Computed values

crystal; space group; case; functional; remark; result
an adatom of O on free-standing monolayer GeS (puckered); -; -; dielectric-dependent range-separated hybrid r²SCAN; "the defect holds the carrier little better than the perfect sheet does; the same atoms are lower as another defect; one charge is never the lowest in HSE06 (negative U); such values missed their lab check"; "charge-state transition level (+/0) referenced to the VBM 0.00 eV; charge-state transition level (+/0) under the CBM 3.46 eV; (+1/0) charge transition level relative to the vacuum level -6.14 eV"
ZrN; Fm-3m; free-standing 1.37 nm thick (100) film, 6 atomic layers, 300 K, current along [001]; PBEsol on rescaled r²SCAN geometries; not checked against measurements; "ballistic conductance per unit width for a Fermi level shift of -0.2 eV 15.5 G₀/nm; ballistic conductance per unit width for a Fermi level shift of -0.1 eV 15.4 G₀/nm; ballistic conductance per unit width for a Fermi level shift of +0.1 eV 15.5 G₀/nm; ballistic conductance per unit width for a Fermi level shift of +0.2 eV 16.3 G₀/nm"
transfer of the CH3C(O)CHC(CH2)O ligand from adsorbed Mo(CH3C(O)CHC(CH2)O) to the Mo(111) surface, giving Mo* and CH3C(O)CHC(CH2)O*; -; -; harmonic transition-state theory on rev-vdW-DF2; "this method missed its lab check on barriers; the barrier may be far too high, as the path may not begin at the reactant's lowest pose"; "log10(kf/s⁻¹) at 200 °C 8.9; log10(kf/s⁻¹) at 300 °C 9.7; log10(kf/s⁻¹) at 400 °C 10.3; common logarithm of the rate constant of the back reaction in s⁻¹ per site, at 300 °C and unit coverages 10.5"
bare Co(0001); -; "reaction Ru(tmm)(CO)3 → C7H5O3Ru* + H* (by C-H scission; Ru(tmm)(CO)3 = tricarbonyl(trimethylenemethane)ruthenium) at a full inhibitor layer of acetic acid (bound by AcOH → C2H3O2* + ½ H2; 6.8 per nm²), less one molecule per cell,, 1.47 nm² cell, gas at 10 Pa"; transition-state theory on rev-vdW-DF2//r²SCAN+rVV10; "not checked against measurements; an unconfirmed saddle; the inhibitors move aside, over an unknown barrier; the top may be a constrained point on the way into the layer; with estimated vibrations"; "Arrhenius activation energy Ea with the adsorbed state as initial state, T = 250 °C 1.46 eV; log10 of the forward rate constant from the adsorbed state (s⁻¹) at 250 °C -1.8; log10 of the rate constant of the reverse reaction in s⁻¹ at 250 °C 10.8; log10 of the reactive sticking probability at 250 °C -14.6"
CH3 adsorbed on the Al/Ir-terminated IrAl(110) surface; -; -; detailed balance with unit sticking on RPBE//rev-vdW-DF2; the same calculation in rev-vdW-DF2 missed its lab check on binding energies; "log10(kd/s⁻¹) for desorption at 200 °C 0.1; log10(kd/s⁻¹) for desorption at 300 °C 2.8; log10(kd/s⁻¹) for desorption at 400 °C 4.6"
isolated Mn⁰–Pt⁰ atom pair; -; zero of energy at infinitely separated atoms, lowest electronic state obtained; scalar-relativistic Hartree-Fock; "not checked against measurements; lacks spin-orbit coupling, which matters here"; "potential energy of interaction with the atoms 1.6 Å apart 11.97 eV; potential energy of interaction with the atoms 1.8 Å apart 4.781 eV; potential energy of interaction with the atoms 2 Å apart 1.492 eV"
HCl/Ru(10-10), clean surface; -; coverage 1.09 per nm², reacted: split into Cl (on Ru) and H (on Ru), 1 Cl-H bond opened; r²SCAN+rVV10; -; "shortest bond from adsorbate Cl to surface Ru 2.39 angstrom; shortest bond from adsorbate H to surface Ru 1.86 angstrom"
D019 MoRh3; P63/mmc; geometry optimized at the r²SCAN level; r²SCAN+SOC + Boltzmann transport with a constant mean free path; not checked against measurements; "transverse orbital magnetoresistance Δρ/ρ at Bλ = 100 T nm (averaged over three axes) 1.2 %; transverse orbital magnetoresistance Δρ/ρ at Bλ = 1000 T nm (averaged over three axes) 37 %; longitudinal orbital magnetoresistance Δρ/ρ at Bℓ = 100 T nm, averaged over three axes 0.30 %; longitudinal orbital magnetoresistance Δρ/ρ at Bℓ = 1000 T nm, averaged over three axes 6.1 %"